a 6-atom Pd cluster on bare WC(0001), ending in W (unreacted with the surface) was studied in RPBE (remark: the same calculation in r2SCAN+rVV10 missed its lab check; a larger cell may hold a lower, longer shape), where its energy of the heaped or upright form less the flat-lying form equals 1.64 eV.
Within DFT-PBEsol, a 6-atom Ta cluster on bare θ-TaN(0001), ending in Ta (unreacted with the surface) (remark: the same calculation in r2SCAN+rVV10 missed its lab check; a larger cell may hold a lower, longer shape) is found to have an energy of the heaped or upright form less the flat-lying form of -0.26 eV.
Within DFT-PBEsol, titanium cluster (n = 5) on a bare TiN(100) substrate (unreacted with the surface) (remark: the same calculation in r2SCAN+rVV10 missed its lab check) is found to have an energy of the heaped or upright form less the flat-lying form of 0.14 eV.
Within r²SCAN+rVV10, a 5-atom Pd cluster on bare tetragonal W2N(001), of the β-Mo2N type (unreacted with the surface) (remark: this method missed its lab check; the slab's magnetism may be an artefact; the surface is metastable, as it has a lower form) is found to have an energy of the heaped or upright form less the flat-lying form of 2.69 eV.